DFT results

Task: estimate the ωB97X-D3(BJ) result for gaseous Y(NH2)⁺ (doublet, cation of: amidoyttrium).
Answer: Y Hirshfeld charge 1.12 e, amido ligand charge (Hirshfeld) -0.12 e, Hirshfeld spin population ρ_spin(Y) 0.97 and Hirshfeld spin population on the NH2 ligand 0.03

Q: What does ωB97X-D3(BJ) give for gaseous YEtCl2 (name: dichloro(ethyl)yttrium)?
A: The Y Hirshfeld charge is 0.80 e, the ethyl group Hirshfeld charge q(Et) is -0.15 e and the Hirshfeld partial charge on each chlorine atom is -0.32 e.

Q: What does ωB97X-D3(BJ) give for gaseous YF (name: yttrium monofluoride)?
A: The Y Hirshfeld charge is 0.34 e and the F Hirshfeld charge is -0.34 e.